First-principles data

| crystal | case | functional | C-O distance in the transition state (breaking bond) [Å] | magnitude of the transition state's imaginary frequency (rigid slab) [cm-1] | net Bader charge on the adsorbate in the transition state [e] | zero-point correction to the forward barrier [eV] |
|---|---|---|---|---|---|---|
| CoSi$_2$(111) surface reaction HCHO* → CH$_2$* + O* (Si-terminated slab, 16.1 at./nm² of preadsorbed Si) | 1.12 nm² cell | rev-vdW-DF2 | 2.58 | 90 | -1.97 | -0.11 |
| loss of one O atom from adsorbed 2,4-pentanedionate to give CH$_3$CCHC(CH$_3$)O(a) and O(a) on Mo(110) | acac: acetylacetonate | rev-vdW-DF2 | 1.85 | 469 | -2.16 | -0.11 |
| the reaction CF3C(O)2CHC(CF3)O* → hfac* + O* on Ir(111) | hfac: hexafluoroacetylacetonate | rev-vdW-DF2 | 1.75 | 258 | -1.50 | -0.05 |
| HCHO(a) → CH$_2$(a) + O(a) on NiSi(111)-Ni/Si | - | rev-vdW-DF2 | 2.04 | 436 | -1.89 | -0.09 |